Simulation summary

With r2SCAN+U, we obtain for the (10-10) surface of Mn4B2S6O25 (P-3) (top layer 2 O, then O, from the bulk band edges) an IP of 8.76 eV.